Calculations on the (100) face of Er2Mo3Si4 in P2_1/c, monoclinic with RPBE yield an O adsorption energy (RPBE) of -1.94 eV, a C adsorption energy (RPBE) of 2.11 eV and a difference in energy of adsorption (C minus O) at the GGA-RPBE level of 4.05 eV.